Simulation summary

According to DFT-r2SCAN, Cl3O7Pr3Si2 (P2_1) (remark: without LO-TO splitting) has an ω_max(Γ) of 1066 1/cm. At the DFT-r2SCAN level, AuKO8S2 (C2/c) (remark: without LO-TO splitting) shows an ω_max(Γ) of 1332 1/cm.